| Compound | System | Theory | min. nonbonded d(Br···Ru), Br in adsorbate, Ru in surface [Å] | Largest change in d(Br–Si) from the free to the adsorbed molecule [Å] |
|---|---|---|---|---|
| SiBr4/H(1 ML, fcc)/Ru(0001) | undissociated, 0.99 molecules/nm² | r2SCAN+rVV10 | 3.98 | 0.002 |